The (311) facet of Ni3Si (space group Pm-3m) (thickness t = 4.2 Å) was studied in HSE, where its density of states within about 0.2 eV of the Fermi level equals 0.400 states/eV per atom.
The (010) facet of ordered Cd0.8Zn0.2S0.6Se0.4 (space group Cm) (thickness t = 6.2 Å) was studied in GGA-PBEsol, where its electron affinity equals 4.1 eV.
Within GGA-PBEsol, InAlTe3 (space group Cc) is found to have an elastic Debye temperature of 168.7 K.
The (110) facet of ordered Hg0.5Zn0.5Te (space group I-42d) (thickness t = 6.7 Å) was studied in r2SCAN+rVV10, where its ionization energy equals 5.3 eV.
Within HSE, the (11-20) facet of RbNbCl6 (space group R-3m) (thickness t = 9.6 Å) is found to have a surface energy of 0.0 J/m².
A neutral Y monovacancy in Y2ZnAl (space group P4/mmm) (32-atom supercell) was studied in HSE, where its density of states within about 0.4 eV of the Fermi level equals 0.540 states/eV per atom.
Within GGA-PBEsol, the (11-20) surface of InAlSbAs (space group P3m1) (17.3 Å film) is found to have a surface energy of 0.5 J/m².
Within r2SCAN+D3(BJ)-ATM, the (100) facet of Pd2PtSn2 (space group Cmc21) (thickness t = 4.3 Å) is found to have a surface energy of 1.3 J/m².